DFT results

1. wolframite-type scandium tantalate (space group P2/c), neutral vacant oxygen site: r2SCAN total magnetic moment difference (cell with one vacancy minus perfect cell) 0.00 Bohr magnetons